We ran r²SCAN+rVV10 on Na$_{3}$NbO$_{4}$(0 1 0) [No. 12] and found that its ionization energy is 4.49 eV.
When In$_{2}$Te$_{2}$S(1 3 0) [No. 44] is calculated with r²SCAN, the ionization energy is 5.98 eV.
When SrGeO$_{3}$(0 1 0) [No. 2] is calculated with r²SCAN, the ionization energy is 6.00 eV.
When Ni$_{5}$ZrO$_{4}$(BO$_{3}$)$_{2}$(1 2 0) [No. 26] is calculated with r²SCAN+U, the ionization energy is 4.70 eV.